formula; symmetry; case; functional; remark; result
a-SiO2 with a surface OH coverage of 4.1 per nm²; -; "reaction [C4H12NSi]* + Mo(C6H6)2 → [C4H12NSi]Mo(C6H6)* + C6H6 at a full inhibitor layer of bis(dimethylamino)dimethylsilane (bound by SiMe2(NMe2)2 + H* → SiC4H12N* + C2H7N; 2.1 per nm²), 1.45 nm² cell"; optB88-vdW//r2SCAN+rVV10; "not checked against measurements; a structure isn't fully relaxed; one patch of a glass that a learned potential made; the slab has a lower form"; reaction energy from the separated reactants to the separated products 1.81 eV
freestanding rutile-type TiO2 (P42/mnm) nanosheet with (100) faces and a thickness of 6 cation layers; -; 2×2 cell, with 3 HF taken up on each face per 54 Å² cell; r2SCAN+rVV10; not checked against measurements; "ECN of cation layer 1 from each surface, averaged over the two sides 5.2; ECN of cation layer 2 from each surface, averaged over the two sides 5.8; ECN of cation layer 3 from each surface, averaged over the two sides 5.9"
F interstitial in amorphous In-Zn-O (In:Zn = 5:1); -; mean over sites, Fermi level at the conduction band minimum, against ½F2; HSE06 (relaxed in HSE06); "a learned potential made the glass; not checked against measurements"; formation energy of the defect in the -1 charge state -2.79 eV
Si2Cl6 adsorbed at the Ni-terminated (100) face of δ-Ni2Si, with axes b < a < c; -; -; rev-vdW-DF2; this method missed its lab check on binding energies; "ΔG_ads (harmonic approximation, 200 °C, 10 Pa) 0.26 eV; ΔG_ads (harmonic approximation, 300 °C, 10 Pa) 0.52 eV; ΔG_ads (harmonic approximation, 400 °C, 10 Pa) 0.79 eV"
Al_4 cluster on Ru(0001) with a 1/4 ML (2×2) O overlayer in hcp hollow sites; -; lowest form found, unreacted with the surface; r2SCAN+rVV10; "this method missed its lab check; a larger cell may hold a lower, longer shape; rests on an intact structure that is metastable against reacting with the surface; the slab's magnetism may be an artefact"; "energy released per atom when isolated adatoms aggregate into the cluster (positive if exothermic) 0.15 eV; E_detach (one atom to an isolated adatom) 0.29 eV; ΔE per atom relative to bulk metal -0.51 eV; Eb = (E_slab + n E_atom − E_cluster/slab)/n 4.25 eV; ΔE of fission into supported clusters of size 2 and 2 0.62 eV"
tetragonal (P42/nmc) HfO2 with Ba on 3.12% of the cation sites and compensating vacancies on 1.56% of the O sites; -; clamped to the polar phase's (111) plane at -1% biaxial strain, in its own lowest orientation, one quasi-random Hf31BaO63 cell; r2SCAN+rVV10; the tetragonal cell is distorted, and is tetragonal only on average; "mean atomic charge of Ba from Bader analysis 1.54 e; mean atomic charge of Hf from Bader analysis 2.73 e; mean atomic charge of O from Bader analysis -1.37 e"
MoO2Cl2_ads + H_ads → MoO2Cl_ads + HCl_ads on the Si termination of hexagonal MoSi2(10-11); -; -; harmonic transition-state theory on RPBE//rev-vdW-DF2; "the saddle is only one stage's, and another may be higher; DFT didn't follow the whole path"; "log10 of the forward rate coefficient in s⁻¹ per surface site at 200 °C, for unit coverages of the reactants -1.3; log10 of the forward rate coefficient in s⁻¹ per surface site at 300 °C, for unit coverages of the reactants 1.4; log10 of the forward rate coefficient in s⁻¹ per surface site at 400 °C, for unit coverages of the reactants 3.2; log10 of the backward rate constant in site⁻¹ s⁻¹ at 300 °C and unit coverages 5.8"
bulk solid InF3; R-3c; etch reaction InF3(s) + 2 Hacac(g) → InF(acac)2(g) + 2 HF(g); ωB97M-V//r2SCAN+rVV10; only r2SCAN+rVV10 has a lab check's verdict; energy of the overall reaction per atom removed 2.08 eV
gaseous CH3NHNH; -; -; ωB97M-V//ωB97X-D3(BJ); "not checked against measurements; the ion is at best metastable"; AEA -0.18 eV
CH3_N defect in free-standing single-layer h-BN; -; -; rev-vdW-DF2; "the same atoms are lower as another defect; depends on the cell's size; not checked against measurements"; formation energy when neutral (from graphite, H2 gas and N2 gas) 3.46 eV
orthorhombic TiSi2 (titanium disilicide); Fddd; B at a vacancy trap on the Si sublattice, B next to 3 Si and 3 Ti; r2SCAN meta-GGA; -; "lowest of the three local vibrational mode energies of B (host atoms fixed) 41 meV; second-lowest of the three local vibrational mode energies of B (host atoms fixed) 57 meV; highest B vibrational frequency ħω in the rigid-lattice approximation 78 meV"
4H-silicon carbide; P6_3mc; tungsten interstitial defect, 4H polytype, charge +2; r2SCAN meta-GGA; -; "net atomic charge from Bader analysis for one C atom 2.1 Å from the center of the defect -2.32 e; partial charge q from Bader analysis of one C atom 2.2 Å away from the defect center, the lower in signed value of 2 types there -2.57 e; Bader charge of one C atom 2.2 Å from the defect center (higher value of the 2 types at that distance) -2.50 e; net atomic charge from Bader analysis for one Si atom 2.2 Å from the center of the defect 2.50 e; q_Bader(Si) averaged over 2 atoms 2.3 Å from the defect center 2.59 e; q_Bader(C) averaged over 2 atoms 2.3 Å from the defect center -2.58 e"
reaction Mo((CH3)3CN)(N(CH3)2)* → Mo(N(CH3)2)* + (CH3)3CN* on Si-terminated Mo5Si3(110); -; -; rev-vdW-DF2; "this method puts whole depositions too far uphill; a ligand is bound by another atom than usual"; reaction energy relative to isolated adsorbed species, without coadsorbate interactions -0.04 eV
an isolated pair of neutral Co and Hf atoms; -; lowest electronic state found, spin-unrestricted; scalar-relativistic r2SCAN; -; "S² expectation value at an internuclear distance of 0.7 Å 3.75; S² expectation value at an internuclear distance of 0.8 Å 0.96; S² expectation value at an internuclear distance of 0.9 Å 0.86; S² expectation value at an internuclear distance of 1 Å 0.88; S² expectation value at an internuclear distance of 1.1 Å 0.92; S² expectation value at an internuclear distance of 1.2 Å 0.94"
N_O in amorphous In-Ga-Zn-O (In:Ga:Zn = 2:3:1); -; at an O site originally bonded to Ga at 1.87 Å, Ga at 2.04 Å, In at 2.26 Å, In at 2.41 Å, Fermi level at the conduction band minimum, against ½N2 and ½O2; HISS; "a learned potential made the glass; not checked against measurements, and a related check on crystals missed; a single hole may be bound too weakly; one site in one model; may include the glass's own relaxation"; formation energy of the defect in the 0 charge state 4.83 eV
tetragonal (P42/nmc) ZrO2 with Ce on 12.5% of the cation sites; -; stress-free, one quasi-random Zr28Ce4O64 cell; DFT (PBEsol); -; "shortest axis of the pseudocubic unit cell 5.111 angstrom; intermediate pseudocubic lattice parameter 5.115 angstrom; longest pseudocubic lattice parameter 5.201 angstrom"
HfZrO4; Pc; interstitial H, polar orthorhombic phase, Hf and Zr in alternate (001) planes, charge 0, spin 1/2, about C1 symmetry, nucleus: O with 1 H at 1.01 Å, 2 Hf at 2.14 to 2.31 Å and 1 Zr at 2.27 Å, 3.39 Å from the atom with the most spin; HSE06 hybrid DFT; this charge is never the stable one; PAW-sphere p spin population of the atom 0.049 electrons
decomposition CH3CHCHCH* → CH3CCHCH* + H* over Si-terminated PtSi(011), indexed with b < a < c; -; -; harmonic transition-state theory on optB88-vdW//rev-vdW-DF2; "the same calculation in rev-vdW-DF2 missed its lab check on barriers; the barrier may be too low, as DFT didn't follow the whole path"; "log10 of the rate constant of the forward reaction in s⁻¹ at 200 °C -0.6; log10 of the rate constant of the forward reaction in s⁻¹ at 300 °C 1.7; log10 of the rate constant of the forward reaction in s⁻¹ at 400 °C 3.4; log10 of the backward rate constant in site⁻¹ s⁻¹ at 300 °C and unit coverages 2.4"
gas-phase dissociative ionization e⁻ + GaCl3(thf) → GaCl2(thf)⁺ + Cl + 2 e⁻; -; thf: tetrahydrofuran; B2GP-PLYP-D3(BJ)//ωB97X-D3(BJ); not checked against measurements; thermodynamic threshold energy at 0 K 10.74 eV
[Sn(NH3)2(OH)(H2O)]⁺(aq); -; seesaw, singlet; ωB97M-V/SMD//B3LYP-D4 with 12 explicit outer waters; -; total charge on the outer waters from IAO population analysis 0.00 e
AlN (wurtzite), Ca content 8.33% and Si content 8.33% of cation sites; -; (0001) film at +1% biaxial strain, one quasi-random Al40Ca4Si4N48 cell, single domain; r2SCAN meta-GGA; not checked against measurements; "e33 piezoelectric coefficient 1.66 C/m²; e31 piezoelectric coefficient -0.46 C/m²; e15 piezoelectric coefficient -0.28 C/m²; thin-film piezoelectric stress constant e31,f (clamped) -1.04 C/m²"
cubic GaSc3C; Pm-3m; r2SCAN structure; r2SCAN with spin–orbit coupling + Boltzmann transport with a constant mean free path; "the same calculation in r2SCAN missed its lab check; its Fermi surface is small, so slight doping could change this greatly"; "nH(295 K) from the magnitude of the mean Hall coefficient 0.0397 ×10²² cm⁻³; carrier Hall mobility normalised to a mean free path of 1 nm at 295 K 6.20 cm² V⁻¹ s⁻¹"
amorphous InGaZnO_x (In/Ga/Zn molar ratio 4/1/1); -; "In atom (bonded to 5 O; to 6 O without the defect; 3.71 Å from the defect) at an O vacancy (charge +2; the missing O was bonded to 2 In and 2 Zn; nearest metals In at 2.0 Å, Zn at 2.4 Å, In at 2.7 Å, Zn at 2.8 Å and In at 3.4 Å)"; r2SCAN meta-GGA; "not checked against measurements; a learned potential made the glass; includes a lasting rearrangement of the glass; without the cell's charged background, about 0.2 eV higher per unit of positive charge; with the core hole its sign may differ"; "initial-state In 1s binding energy relative to the average for indium in the defect-free film 0.05 eV; ΔEB(In 1s, initial state) with respect to the same site in the defect-free cell 0.57 eV"
monoclinic InGaZnO4 (IGZO); P2/m; fluorine substitutional on oxygen adjacent to a lithium substitutional on zinc, Ga and Zn ordered in rows, charge 0, on the O site with 1 Zn at 1.98 Å and 3 In at 2.15 to 2.17 Å, atom: F with 1 Li at 2.10 Å and 3 In at 2.27 to 2.29 Å, part of the defect; r2SCAN ΔSCF; such values missed their lab check, which had only other elements; "F 1s core-level binding energy shift relative to substitutional F on the O site in charge state +1 -0.56 eV; initial-state term of ΔEB(F 1s) (reference: F on the O site, defect charge +1) -0.65 eV; final-state screening term in ΔEB(F 1s) relative to F_O(q = +1) 0.09 eV"